Simulation summary

LDA run on intermetallic PdCuAg3Au3 (space group C2, No. 5) (remark: doubtful: it includes the strain energy of another functional's geometry) finished: mixing energy relative to PdCuAu6 and PdCuAg6 in the I4/mmm structure = -33.33 meV/atom
r²SCAN run on Cu2ZnSnS4 (space group P-42c), Ge substituting for Sn, 1 in 4 finished: unit-cell parameter a = 5.388 Å, lattice constant c = 10.75 Å, average distance from the dopant site to its 4 nearest neighbors = 2.275 Å, ΔV/V (per-atom volumes) = -1.633 %
PBEsol run on intermetallic MgTaIr2 (110) surface (space group P4/mmm, No. 123), thickness t = 8.5 Å finished: N(E) within ~0.2 eV of EF = 0.653 states/eV per atom
r²SCAN run on In8P3As2Sb3 (space group Cm), neutral In vacancy (site 3 of 8), 48-atom cell (remark: doubtful: the moment doesn't fit the electron count, so bands are partly filled on this k-mesh) finished: net spin magnetisation per cell = 1.278 Bohr magnetons, highest spin moment of any atom = 0.140 Bohr magnetons